DFT results

We ran r²SCAN on Sc9Ti3N13 (R3) and found that its density is 4.29 g/cm³, its energy above competing phases is 41 meV/atom and its cohesive energy is 6.51 eV/atom. We ran r²SCAN on Ba$_{3}$Ru$_{2}$O$_{9}$ (Cmcm, No. 63) and found that its energy of formation is -2.00 eV per atom.